Computed values

## BiAs3 in R-3m
r2SCAN+rVV10 results
mean Bader basin volume (Bi): 28.3 Å³
mean Bader basin volume (As): 25.5 Å³

## Sc₂InP in #166
r²SCAN results
mean Bader basin volume (Sc): 12.1 Å³
mean Bader basin volume (In): 36.5 Å³
mean Bader basin volume (P): 27.1 Å³